{"formula": "Br₃Ru", "sg": "P6₃/mcm", "xc": "SCAN", "remark": "doubtful", "electronic density of states near the Fermi level (within about 0.4 eV) [states/eV per atom]": 0.563}
{"formula": "gamma-Ni", "case": "substitutional zinc dopant (Zn_Ni), 1/27 substitution", "xc": "WC", "electronic density of states near the Fermi level (within about 0.4 eV) [states/eV per atom]": 1.434, "spin polarisation near the Fermi level [%]": -66.90, "maximum local spin moment [μ_B]": 0.702}
{"formula": "CGe2Si5", "sg": "R3m", "case": "Ga substituting for Ge (site 2 of 2), 1 in 8", "xc": "WC", "electronic density of states near the Fermi level (within about 0.4 eV) [states/eV per atom]": 0.132}
{"formula": "WSiC2", "sg": "P63mc", "case": "Bi substituting for Si, 1 in 8", "xc": "DFT-PBE", "electronic density of states near the Fermi level (within about 0.4 eV) [states/eV per atom]": 0.383}
{"formula": "GeIrNi", "sg": "P4/nmm", "case": "cobalt on the nickel site (Co_Ni), 25% Co doping", "xc": "DFT-PBE", "remark": "doubtful: the average over energy may be far from the value at the Fermi level itself, and can even change the other way", "electronic density of states near the Fermi level (within about 0.4 eV) [states/eV per atom]": 0.820}
{"formula": "Li₂NaTe₃Tl", "sg": "P4/mmm", "xc": "DFT-PBEsol", "remark": "doubtful", "electronic density of states near the Fermi level (within about 0.4 eV) [states/eV per atom]": 0.407}
{"formula": "La2NiPd3Zn3Ge3", "sg": "P3m1", "xc": "DFT-PBEsol", "electronic density of states near the Fermi level (within about 0.4 eV) [states/eV per atom]": 0.461, "excess enthalpy over a mechanical mixture of P6/mmm La₂Pd₄Zn₃Ge₃ and P6/mmm La₂Ni₄Zn₃Ge₃ [meV atom⁻¹]": 9.457}
{"formula": "WIr3O8", "sg": "Cmmm", "case": "neutral H interstitial, 24-atom cell", "xc": "DFT-PBE", "electronic density of states near the Fermi level (within about 0.4 eV) [states/eV per atom]": 0.398}